First-principles data

crystal & system & method & remark & result \\
\hline
reaction O2* → 2 O* on Al/Cu-terminated η2-CuAl(001) (axes b < c < a) & - & rev-vdW-DF2 & the saddle has no imaginary mode on a rigid slab; it probably has a faster way to split; the saddle is mainly another motion than the bond's breaking & d(O–O) at the saddle point for the bond being cleaved 1.49 Å; net QTAIM charge on the adsorbate in the transition state -1.64 e; zero-point energy correction to the forward activation energy -0.01 eV \\
the reaction H2O2* → 2 OH* on Rh(111) precovered with 1.9 (EtCp) per nm² & 1.57 nm² cell & rev-vdW-DF2 & - & d(O–O) at the saddle point for the bond being cleaved 1.61 Å; imaginary frequency of the transition state (magnitude, rigid slab) 342 cm⁻¹; net QTAIM charge on the adsorbate in the transition state -0.20 e; zero-point energy correction to the forward activation energy -0.03 eV \\